Computed values

monoclinic copper germanium sulphide by r²SCAN → isochoric specific heat at 298 K 0.457 J/(g K)
Ba2Ni(BO3)2 in C2/m, at 300 K by r2SCAN+U → cubic forces at classical thermal displacements percent of harmonic 15, four phonon percent of heat carrying phonons scattering 16, tunnelling percent of conductivity 9
silver scandium titanium sulfide (Ag$_2$Sc$_2$TiS$_6$) in P$\bar{3}$1m by r²SCAN → highest polar longitudinal frequency 384 cm-1
Cu$_2$HgGeTe$_3$S in Cm by r2SCAN + SOC (remark: The undoped crystal's own electrons and holes change the coefficient by 10 μV/K or more up to 10²⁰ per cm³ at 300 K, up to 10²⁰ at 600 K and up to 10²⁰ at 900 K, and the second set's often at heavier doping and lower temperature too. Those values, of which some even have their sign reversed, hang on the overlap, and on giving electrons and holes the same relaxation time. r2SCAN can close a real gap. HSE06 gives these bands a gap of 0.27 eV) → undoped Seebeck coefficient (300 K) 7 μV/K, undoped Seebeck coefficient (600 K) -8 μV/K, undoped Seebeck coefficient (900 K) -22 μV/K